Computed values

PBE+D4 gives Mg2AgAu in P4/mmm (remark: doubtful: the cell and its end members may not have kept one structure) a ΔH_mix relative to MgAu (Pm-3m) and MgAg (Pm-3m) of -4.637 meV per atom.